Computed values

| Formula | Space group | Method | Isochoric specific heat at 298 K [J/(g K)] |
|---|---|---|---|
| iron(II) oxide | C2/c | r2SCAN+U | 0.583 |
| ZnSeO3·H2O | P21/c | r2SCAN+rVV10 | 0.617 |
| LiSr3SbO6 | R-3c | DFT (r2SCAN) | 0.463 |
| NiInF6 | P-1 | r2SCAN+U | 0.573 |
| LaMnO4 | P2_1/c | r2SCAN+U | 0.444 |
| K3GaO3 | C2/m | DFT (r2SCAN) | 0.641 |
| Ba2LaCu5S6 | C2/m | DFT (r2SCAN) | 0.356 |
| K6O2IBr | P4/mmm | r2SCAN+rVV10 | 0.503 |
| Sm3SbO3 | C2/m | DFT (r2SCAN) | 0.247 |
| CeB4O6(OH)2Cl | Cc | r2SCAN+U | 0.613 |
| MnAl2TeO8 | Cmmm | r2SCAN+U | 0.547 |
| La5V2O12 | C2 | r2SCAN+U | 0.388 |
| Cs3Er2I9 | P6_3/mmc | r2SCAN+rVV10 | 0.184 |
| YTeF | P4/nmm | r2SCAN+rVV10 | 0.300 |
| Na2Cu2Si4O11 | P-1 | DFT (r2SCAN) | 0.693 |
| MgAl2S4 | Fd-3m | DFT (r2SCAN) | 0.727 |
| Na2PtS2 | Cmc2_1 | DFT (r2SCAN) | 0.378 |
| ScCrV2O6 | P1 | r2SCAN+U | 0.627 |
| warwickite MgGaO(BO3) | - | DFT (r2SCAN) | 0.670 |
| HZO | I4_1/a | DFT (r2SCAN) | 0.339 |
| BaAuO2 | C2/m | DFT (r2SCAN) | 0.234 |
| BaAg2F8 | I-4 | DFT (r2SCAN) | 0.464 |
| InAlCrF6 | C2 | r2SCAN+U | 0.605 |
| Zn2GeF8 | C2/m | DFT (r2SCAN) | 0.635 |
| Ba5Ta4O15 | P-3m1 | DFT (r2SCAN) | 0.292 |
| SrSbO2Cl | Cmcm | DFT (r2SCAN) | 0.386 |
| AgBiOSe | P4/nmm | DFT (r2SCAN) | 0.226 |
| LaMg2H7 | P4_12_12 | DFT (r2SCAN) | 0.580 |
| LuY7O12 | I2_12_12_1 | DFT (r2SCAN) | 0.407 |
| SrCa2V2O8 | R-3 | DFT (r2SCAN) | 0.619 |
| KMnSb | P4/nmm | r2SCAN+rVV10 | 0.336 |
| Mg2HgCdS4 | I-42m | DFT (r2SCAN) | 0.369 |